Calculated properties

HISS run on cubic In2O3, cobalt incorporated on the indium sublattice, 6-fold O-coordinated In site, mean distance 2.18 Å, total magnetic moment 3 μB for q = +1 and 4 μB for q = 0, metastable configuration for q = +1 (remark: the host also self-traps holes; such values missed their lab check) finished: E_opt (vertical), hole photoionization to the valence band from charge +1 = 1.78 eV
LDA on r2SCAN+rVV10 geometries run on zero-bias junction of FE Hf0.5Zr0.5O2(001) (Pca2_1) with O-terminated RuO2(100) on both sides, 8 cation planes thick, ordered alloy, rutile RuO2 strained to fit the film, abrupt single-domain model, polarization counted from cubic fluorite, with 1/2 O removed and 1/2 N added for each outermost cation at its top interface, polarized away from the top interface (remark: the same calculation in HSE06 missed its lab check; an electrode reconstructed; sensitive to spin) finished: Schottky barrier for electrons Φ_Bn (P away from the contact) = 2.46 eV, electron Schottky barrier height with polarization pointing toward the interface = 1.56 eV, hole SBH at the interface on the tail side of the polarization vector = 1.51 eV, hole barrier Φ_h at the interface with positive bound polarization charge = 2.41 eV
rev-vdW-DF2 run on solid Fe(C6H4NS)(C5H5), molecular crystal, space group Pnma, 4 formula units per primitive cell finished: volumetric mass density = 1.696 g cm⁻³, shortest unit-cell edge = 8.755 Å, median of the three unit-cell edge lengths = 9.756 Å, maximum lattice parameter, max(a, b, c) = 11.147 Å, lowest Γ-point optical phonon wavenumber = 31 1/cm
LAK on r2SCAN geometries run on amorphous Ga-Zn oxide (Ga:Zn = 2:1), Ga atom (bonded to 4 O at 1.86 to 1.98 Å), defect-free, quenched sample 4 (remark: such values missed their lab check; a learned potential made the glass; the sign means little, as η is near 1) finished: NQCC C_Q for Ga-71 = -19.6 MHz
r²SCAN run on monoclinic HfO2, defect pair of tantalum incorporated on the hafnium sublattice and lanthanum incorporated on the hafnium sublattice, charge 0, atom: O with 1 Ta at 1.96 Å and 2 Hf at 2.13 to 2.18 Å, 2.0 Å from the defect finished: ground-state q_Bader(O) = -1.25 e, defect-induced change in the Bader charge on oxygen = 0.04 e
harmonic transition-state theory on r2SCAN+rVV10//rev-vdW-DF2 run on the reaction CH4* → CH3* + H* on Si-terminated IrSi(011) (axes b < a < c) precovered with 10.2 F per nm², 1.57 nm² cell (remark: the same calculation in rev-vdW-DF2 missed its lab check on clean surfaces' barriers; the surface itself rearranges; the layer rearranges into a lower form than its reference; an adsorbed state may be short-lived; the layer has a lower arrangement that the search missed; the search may have missed a lower arrangement of the layer; may include a further rebuilding of the surface; the products may have a lower form, or attract; may be too fast, as any rise to the separated fragments isn't counted; a reactant or product has no intact minimum) finished: log10 of the site-normalized backward rate constant in s⁻¹ at unit coverages, 300 °C = 8.7
r2SCAN on HSE06 geometries run on wurtzite GaN, defect pair of a nitrogen vacancy defect and indium incorporated on the gallium sublattice, charge +2, spin 1/2, about Cs symmetry, nucleus: Ga with 4 N at 1.94 to 1.95 Å, 3.29 Å from the atom with the most spin, mean of 2 alike finished: Voronoi atomic spin population ρ = 0.004 electrons
PBEsol on rescaled r2SCAN geometries run on TiSi2 (Cmcm, #63), freestanding 4.28 nm (010) film, atomic layers: 31, termination: Si on Ti (both surfaces), as-cut outer layer spacing: 1.99 Å (remark: this method missed its lab check on elements' work functions) finished: electron work function = 5.18 eV
HISS run on quartz (SiO2) (P3221, #154), defect pair of an oxygen vacancy defect and an oxygen vacancy defect, total spin moment of 1 μB in the +3 charge state and 0 μB in the +2 charge state, with a metastable structure in the +2 charge state (remark: one charge is never the lowest (negative U); an unsure charge correction; such values missed their lab check) finished: Franck–Condon shift d_FC in charge state +3, from the geometry of charge state +2 = 1.99 eV, Franck–Condon shift d_FC in charge state +2, from the geometry of charge state +3 = 2.86 eV
rev-vdW-DF2 run on reaction Ru(acac)2(CO)2(g) + 11 CH3CH2OH(g) → Ru(s) + 11 CH3CHO(g) + 6 C2H4(g) + 6 H2O(g), acac: acetylacetonate (remark: this method missed its lab check, putting depositions too far uphill) finished: electronic energy of reaction = 9.41 eV, Δ_rG at 200 °C, p_i = 1 bar for every gas = -0.54 eV, Δ_rG at 300 °C, p_i = 1 bar for every gas = -2.30 eV, Δ_rG at 400 °C, p_i = 1 bar for every gas = -4.06 eV
rev-vdW-DF2 run on reaction Ti(C6H6)2(g) + 3/2 N2H4(g) → TiN(s) + 2 C6H6(g) + 2 NH3(g) (remark: this method missed its lab check, putting depositions too far uphill) finished: electronic energy of reaction = -5.70 eV, Δ_rG at 200 °C, p_i = 1 bar for every gas = -6.71 eV, Δ_rG at 300 °C, p_i = 1 bar for every gas = -6.90 eV, Δ_rG at 400 °C, p_i = 1 bar for every gas = -7.09 eV
ωB97X-D3(BJ) run on metathesis reaction GeH2Cl2 + SiH4 → GeH3Cl + SiH3Cl in the gas phase finished: activation entropy at 298 K and 1 bar relative to the separated reactants on the singlet surface = -131.6 J/(mol K), ZPE correction to the singlet barrier height measured from the isolated reactants = 6.4 kJ/mol